DFT results

crystal & system & functional & remark & result \\
\hline
wurtzite Al$_{0.75}$Sc$_{0.25}$N:Mg (12.5% of cation sites) with compensating N vacancies (4.17% of N sites) & σ = 0, Al$_{30}$Sc$_{12}$Mg$_{6}$N$_{46}$ SQS (one configuration), homogeneous P reversal, wurtzite → h-BN-like → inverted wurtzite & GGA-PBEsol & not checked against measurements & switching barrier 40.7 meV per formula unit; energy of the reversed state relative to the start, with the dopants left in place 7.2 meV per formula unit \\
the reaction IrO(CH2CHCH2)* → IrO* + CH2CHCH2* on Ir(211) & - & harmonic transition-state theory on rev-vdW-DF2 & this method missed its lab check on barriers & log10 of the forward rate constant in s⁻¹ (200 °C) 9.9; log10 of the forward rate constant in s⁻¹ (300 °C) 10.5; log10 of the forward rate constant in s⁻¹ (400 °C) 10.9; log10 of the backward rate constant in s⁻¹ (300 °C, per site at unit coverages) 1.1 \\
gaseous GeMe2F2⁺ & doublet, cation of: difluorodimethylgermane & ωB97X-D3(BJ) & - & zero-point energy 2.062 eV \\
SrTiO$_{3}$ crystallized in a perovskite lattice & (110) film at -2% biaxial strain, space group Imm2, pseudocubic axes a ≤ b & r2SCAN+rVV10 & not checked against measurements; functionals disagree on whether it's polar; omits the quantum motion that keeps real SrTiO3 non-polar & mean polar displacement of Ti along a 0.016 Å; mean polar displacement of Ti along b 0.016 Å; mean polar displacement of Ti along c 0.000 Å \\